Computed values

crystal, system, method, remark, result
perovskite SrZrO3 with 1 Al for Zr and 1 F for O in 8 formula units, "lowest arrangement found, stress-free, space group P1", LDA, not checked against measurements, theoretical VBM–CBM gap 3.67 eV
wurtzite AlN with Mg on 16.7% of the cation sites and Si on 16.7% of the cation sites, "(0001) film at +3% biaxial strain, one quasi-random Al32Mg8Si8N48 cell, lowest unconstrained path found for polarization reversal in 48 formula units", HSE06 on r²SCAN+rVV10 geometries, -, theoretical VBM–CBM gap (at the transition state) 3.94 eV